Simulation summary

monoclinic ZrO2 (P21/c), N on O's site next to interstitial H, charge +1, spin 1/2, on the O site with 3 Zr at a mean 2.09 Å, about C1 symmetry, nucleus: Zr with 6 O at 2.05 to 2.23 Å and 1 N at 2.37 Å, 2.37 Å from the atom with the most spin / r2SCAN on HSE06 geometries (remark: this charge is never the stable one; the isotropic part lacks core polarization; in a test radical the isotropic part was over 25% off the all-electron value) / axial hyperfine parameter b of ⁹¹Zr (defined by A∥ = a + 2b) -4.22 MHz
HfZrO4 (Pc), C on O's site, polar orthorhombic phase, Hf and Zr in alternate (001) planes, charge +3, spin 1/2, on the O site with 2 Hf and 2 Zr at a mean 2.19 Å, about C1 symmetry, nucleus: Zr with 6 O at 2.06 to 2.19 Å and 1 C at 2.32 Å, 2.32 Å from the atom with the most spin / HSE06 (remark: the isotropic part lacks core polarization) / axial hyperfine parameter b of ⁹¹Zr (defined by A∥ = a + 2b) -5.83 MHz